Calculated properties

Q: What does a mean-field microkinetic model on r2SCAN+rVV10//rev-vdW-DF2 (worse than guessing on published processes) give for thermal ALD of Co on Co(0001) from CoCp(CO)2, then O3 (doses: 10 Pa for 2 s then 100 Pa for 10 s, with 5 s purges) (remark: this model missed its lab check; the growth of metal is probably false, as such processes give oxides; the model has no sink for the precursor's carbon, so any that stays limits growth; no growth of Co, with solid Co3O4 favoured; that may be false, as this functional puts deposition too far uphill)?
A: The net Co growth per cycle (100 °C) is 0.00 atoms/nm² and the net Co growth per cycle (200 °C) is 0.00 atoms/nm².

Q: What does a mean-field microkinetic model on rev-vdW-DF2 (worse than guessing on published processes) give for thermal ALD of CoSi2 on Si-terminated CoSi2(111) from Co(iPr-amd)2, then SiH2Cl2 (doses: 10 Pa for 2 s then 100 Pa for 10 s, with 5 s purges, iPr-amd: N,N'-diisopropylacetamidinate) (remark: this model missed its lab check; growth from the precursor alone may be false; the precursor already loosens a ligand as it lands; the model has no sink for the precursor's carbon, so any that stays limits growth; some by-products' volatility is assumed; saturation is unsure, as dense layers rebuild the surface; no growth of CoSi2, with solid C favoured; that may be false, as this functional puts deposition too far uphill)?
A: The net Co growth per cycle (200 °C) is 0.00 atoms/nm² and the net Si growth per cycle (200 °C) is 0.015 atoms/nm².